First-principles data

low quartz (silicon(IV) oxide) by PBEsol+D3(BJ) (remark: doubtful: it includes the strain energy of another functional's geometry) -> ΔE (vs. P6222 phase) -12.37 meV atom⁻¹
α-quartz GeO2 (P3221) by SevenNet-0 (machine-learned potential) -> ΔE (vs. P6222 phase) -54.10 meV atom⁻¹
TiO2 (P3221) by PET-OMat-S (machine-learned potential) -> ΔE (vs. P6222 phase) 0.00 meV atom⁻¹
CO2 (P3221) by GGA-PBE (remark: doubtful: it includes the strain energy of another functional's geometry) -> ΔE (vs. P6222 phase) -158.6 meV atom⁻¹
WSi2 (Fm-3m) by PET-OMAD-S (machine-learned potential) -> ΔE (vs. P6222 phase) 763.0 meV atom⁻¹
rutile tin(IV) oxide by GGA-PBEsol -> ΔE (vs. P6222 phase) -488.4 meV atom⁻¹